| Crystal | Symmetry | Case | Functional | Remark | Surface energy relative to the bulk and H2 molecules [J/m²] |
|---|---|---|---|---|---|
| SnGe | P63/mmc | (0001) surface, 14.1 Å film, hydrogen-capped | r2SCAN meta-GGA | - | 0.424 |
| SiSn | Pmna | (100) surface, 6.3 Å film, hydrogen-capped | r2SCAN+rVV10 | - | 0.301 |
| tetragonal SnGe₂ | I4₁/amd, no. 141 | (0 0 1) slab, hydrogen-terminated film, 4.5 Å thick | r2SCAN+D3(BJ)+SOC | doubtful: it includes the strain energy of another functional's geometry | 0.538 |
| monoclinic ordered Sn₀.₅Ge₀.₂₅Si₀.₂₅ | Pm, no. 6 | (0 1 0) slab, hydrogen-terminated film, 10.6 Å thick | DFT (PBEsol) | - | 0.284 |
| SnGe3 | Cmcm | (001) surface, 4.2 Å film, hydrogen-capped | vdW-DF3-opt1 | doubtful: it includes the strain energy of another functional's geometry | 0.423 |
| tetragonal ordered Ge₀.₂Si₀.₈ | I4₁/amd, no. 141 | (1 0 1) slab, hydrogen-terminated film, 11.5 Å thick | DFT (PBEsol) | - | 0.206 |
| monoclinic ordered Ge₀.₇₅Si₀.₂₅ | P2₁/m, no. 11 | (1 1 0) slab, hydrogen-terminated film, 10.1 Å thick | r2SCAN meta-GGA | - | 0.375 |
| monoclinic SnSi₂Ge₃ | C2/m, no. 12 | (1 0 0) slab, hydrogen-terminated film, 17.2 Å thick | LAK | doubtful: it includes the strain energy of another functional's geometry | 0.401 |
| monoclinic Ge₅Si | P2₁/m, no. 11 | (1 0 0) slab, hydrogen-terminated film, 13.8 Å thick | DFT (PBEsol) | - | 0.441 |
| Sn3Ge4 | C2/m | (100) surface, 14.1 Å film, hydrogen-capped | HSE06 hybrid DFT | doubtful: it includes the strain energy of another functional's geometry | 0.371 |
| orthorhombic ordered Sn₀.₂₅Si₀.₂₅Ge₀.₅ | Pmc2₁, no. 26 | (0 1 0) slab, hydrogen-terminated film, 21.3 Å thick | r2SCAN meta-GGA | - | 0.404 |
| orthorhombic ordered Si₀.₅Ge₀.₂₅Sn₀.₂₅ | Fmm2, no. 42 | (0 1 0) slab, hydrogen-terminated film, 9.7 Å thick | r2SCAN meta-GGA | - | 0.300 |
| orthorhombic ordered Ge₀.₂₅Si₀.₇₅ | Pmmn, no. 59 | (0 0 1) slab, hydrogen-terminated film, 16.4 Å thick | HSE06 hybrid DFT | doubtful: the cell's symmetry or starting geometry may have kept it from a lower structure | 0.572 |
| monoclinic Ge₂Si | C2, no. 5 | (1 0 0) slab, hydrogen-terminated film, 8.3 Å thick | DFT (PBEsol) | - | 0.469 |
| monoclinic GeSi₅ | P2₁/m, no. 11 | (0 1 0) slab, hydrogen-terminated film, 7.7 Å thick | mBEEF | doubtful: it includes the strain energy of another functional's geometry | 0.085 |
| orthorhombic ordered Si₀.₅Ge₀.₅ | Pnnm, no. 58 | (0 0 1) slab, hydrogen-terminated film, 7.9 Å thick | rMS-RPBEl | doubtful: it includes the strain energy of another functional's geometry | 0.171 |